We ran OFR2 on cubic RuIr₃ (Pm-3m) and found that its density of states within about 0.4 eV of the Fermi level is 0.933 states/eV per atom.
When WC-type VN (P-6m2) is calculated with OFR2, the density of states within about 0.4 eV of the Fermi level is 0.213 states/eV per atom.